At the r²SCAN with HSE06 band edges level, Nb3Ti on amorphous HfSiO4 (remark: a learned potential made the glass; doubtful) shows a hole barrier of 4.80 eV.